Calculated properties

Hf2TiCN2(010) slab (Imm2, #44), 11.3 Å film by GGA-PBE → mean distance to the nearest neighbour 2.178 Å, distance between the film's outermost nuclei 9.083 Å, shortest distance between two atoms 2.094 Å
CuPt-ordered InGaP2(11-20) slab, 4.0 Å film by r²SCAN → mean distance to the nearest neighbour 2.341 Å, distance between the film's outermost nuclei 2.628 Å, shortest distance between two atoms 2.281 Å